Calculated properties

Task: estimate the rev-vdW-DF2 result for SiCl(ads) → Cl(ads) + Si(ads) on PtSi(011) (Si termination, cell axes b < a < c).
Answer: Si–Cl distance in the transition state, breaking bond 2.35 Å, magnitude of the imaginary vibrational wavenumber at the saddle point, slab kept rigid 94 cm⁻¹, net atomic Bader charges summed over the adsorbate in the transition state 0.11 e and ZPE difference between transition state and initial state -0.02 eV

Task: estimate the rev-vdW-DF2 result for dissociation of adsorbed SiClOC(CH3)(CHC(CH3)(O)) into adsorbed SiOC(CH3)(CHC(CH3)(O)) and an adsorbed Cl atom on the Si-terminated (111) surface of CoSi2.
Answer: Si–Cl distance in the transition state, breaking bond 3.12 Å, magnitude of the imaginary vibrational wavenumber at the saddle point, slab kept rigid 61 cm⁻¹, net atomic Bader charges summed over the adsorbate in the transition state -1.76 e and ZPE difference between transition state and initial state -0.03 eV

Q: What does rev-vdW-DF2 give for SiCl2CH3(ads) → SiClCH3(ads) + Cl(ads) on Si-terminated C54-phase TiSi2(111)?
A: The Si–Cl distance in the transition state, breaking bond is 2.92 Å, the magnitude of the imaginary vibrational wavenumber at the saddle point, slab kept rigid is 28 cm⁻¹, the net atomic Bader charges summed over the adsorbate in the transition state is -0.73 e and the ZPE difference between transition state and initial state is -0.02 eV.

Task: estimate the rev-vdW-DF2 result for the reaction SiCl* + H* → HCl* + Si* on Si-terminated NiSi2(111).
Answer: Si–Cl distance in the transition state, breaking bond 2.76 Å, r(Cl···H) of the newly forming bond in the transition structure 1.64 Å, magnitude of the imaginary vibrational wavenumber at the saddle point, slab kept rigid 770 cm⁻¹, net atomic Bader charges summed over the adsorbate in the transition state -0.14 e and ZPE difference between transition state and initial state -0.12 eV

Q: What does rev-vdW-DF2 give for SiCl3CH3(ads) → SiCl2CH3(ads) + Cl(ads) on the Cu(111) surface?
A: The Si–Cl distance in the transition state, breaking bond is 2.17 Å, the magnitude of the imaginary vibrational wavenumber at the saddle point, slab kept rigid is 145 cm⁻¹, the net atomic Bader charges summed over the adsorbate in the transition state is -0.29 e and the ZPE difference between transition state and initial state is -0.03 eV.

Q: What does rev-vdW-DF2 give for the reaction SiHCl* → SiH* + Cl* on Si-terminated Mo5Si3(110)?
A: The Si–Cl distance in the transition state, breaking bond is 2.83 Å, the magnitude of the imaginary vibrational wavenumber at the saddle point, slab kept rigid is 138 cm⁻¹, the net atomic Bader charges summed over the adsorbate in the transition state is -0.55 e and the ZPE difference between transition state and initial state is -0.03 eV.

Task: estimate the rev-vdW-DF2 result for SiCl3* → SiCl2* + Cl* on the Ni/Si-terminated NiSi(010) surface (lattice parameters b < a < c).
Answer: Si–Cl distance in the transition state, breaking bond 2.67 Å, magnitude of the imaginary vibrational wavenumber at the saddle point, slab kept rigid 60 cm⁻¹, net atomic Bader charges summed over the adsorbate in the transition state -0.66 e and ZPE difference between transition state and initial state -0.02 eV

Q: What does rev-vdW-DF2 give for loss of one Cl atom from adsorbed SiH2Cl to the surface, forming SiH2* and Cl*, on Si-terminated MoSi2(112) in the tetragonal phase (remark: the saddle is mainly another motion than the bond's breaking)?
A: The Si–Cl distance in the transition state, breaking bond is 2.08 Å, the magnitude of the imaginary vibrational wavenumber at the saddle point, slab kept rigid is 20 cm⁻¹, the net atomic Bader charges summed over the adsorbate in the transition state is -0.05 e and the ZPE difference between transition state and initial state is -0.02 eV.